Computed values

the reaction Ni(CH2CHCH2)(Cp)* → Ni(Cp)* + CH2CHCH2* on Ni/Si-terminated NiSi(111) precovered with 2.6 Si per nm² (cell cross-section 1.16 nm^2) was studied in r2SCAN+rVV10//rev-vdW-DF2 (remark: the same calculation in rev-vdW-DF2 missed its lab check on clean surfaces' barriers), where its reaction barrier measured from the adsorbed reactant equals 0.21 eV and its transition-state energy relative to the gas-phase reactant equals -1.67 eV. Within RPBE//rev-vdW-DF2, the surface dissociation step TiH(NH₂)Cl* + * → TiH(NH₂)* + Cl* on N/Ti-terminated TiN(100) is found to have a reaction barrier measured from the adsorbed reactant of 1.28 eV. CH₃N(CH₃)CH₂C(CH₃)(O)O* → CH₃N(CH₂)CH₂C(CH₃)(O)O* + H* on Cu(111) was studied in r2SCAN+rVV10//rev-vdW-DF2 (remark: the same calculation in rev-vdW-DF2 missed its lab check), where its reaction barrier measured from the adsorbed reactant equals 0.96 eV. the reaction HCO* → CH* + O* on Al-terminated RuAl(100) was studied in RPBE//rev-vdW-DF2, where its reaction barrier measured from the adsorbed reactant equals 0.48 eV. Within r2SCAN+rVV10//rev-vdW-DF2, the reaction BOCH(CH2N(CH3)2)(CH3)* → dmap* + B* on Ni(111) (dmap: 1-dimethylamino-2-propoxide) (remark: the same calculation in rev-vdW-DF2 missed its lab check) is found to have a reaction barrier measured from the adsorbed reactant of 2.18 eV. Within RPBE//rev-vdW-DF2, CNH* -> CN* + H* on RhSi(011) with the MnP structure, Si-terminated, in the b < a < c setting is found to have a reaction barrier measured from the adsorbed reactant of 0.88 eV. Within rev-vdW-DF2, *CH₃CCH₂ → *CH₃CCH + *H on theta-CuAl₂(001) (Al-terminated) (remark: this method missed its lab check) is found to have a reaction barrier measured from the adsorbed reactant of 1.13 eV. Within optB88-vdW//rev-vdW-DF2, NCCN_ad → 2 CN_ad on Ir(111) (remark: the same calculation in rev-vdW-DF2 missed its lab check) is found to have a reaction barrier measured from the adsorbed reactant of 0.85 eV.